Simulation summary

Crystal  Space group  System  Theory  Result
Sc6Au5Sn  Immm  -  r2SCAN  avg. Bader charge (Sc) 1.62 e; avg. Bader charge (Au) -1.71 e; avg. Bader charge (Sn) -1.18 e
LiSrN  #131  -  HSE06  calculated direct band gap 1.74 eV; calculated band gap with SOC 1.13 eV
Ti$_{2}$Ag$_{3}$  #129  -  r2SCAN  DOS(E$_{F}$) 0.41 per eV per atom
K$_{2}$NaInSb$_{2}$  #64  121Sb nuclear gamma resonance (NGR) spectrum  r2SCAN+rVV10  mean isomer shift δ with respect to InSb 0.46 mm/s